We ran r2SCAN on r2SCAN+rVV10 geometries on a surface O atom (bonded to 3 Al, and to Sn of the adsorbate; 0.1 Å below the adsorbate-free surface's top heavy atom; one of 3 alike) beside reacted SnCl4 (split into Cl3Sn (on Al and O) and Cl (on Al)) on bare α-Al2O3(0001) (coverage 0.73 per nm²) (remark: other products may be lower) and found that its ground-state QTAIM charge of O is -1.55 e and its Q_Bader of O (final state, incl. core-hole charge) is -0.93 e.
When the N-vacancy pair (N_O–V_O) in ordered Hf0.5Zr0.5O2 (space group Pc) (polar orthorhombic phase, Hf and Zr in alternate (001) planes, charge +3, on the O site with 2 Hf at 2.04 to 2.14 Å and 1 Zr at 2.17 Å and the O site with 2 Zr at 2.03 to 2.16 Å and 1 Hf at 2.13 Å, atom: O with 1 N at 1.51 Å, 1 Hf at 2.15 Å and 2 Zr at 2.18 to 2.23 Å, 1.5 Å from the defect) is calculated with DFT-r2SCAN, the O Bader charge q (ground state) is -0.95 e and the change in O Bader charge relative to the perfect crystal is 0.37 e.